We ran DFT (r2SCAN) on the V-C pair (V on Cu's site and interstitial C) in Cu (Fm-3m) (108-site supercell) and found that its V-C distance (in the most stable configuration found) is 1.83 Å.